Simulation summary

- YScAl (Pnma): r2SCAN meta-GGA (remark: the magnetic order is undecided) net magnetic moment μ 0.0 Bohr magnetons per atom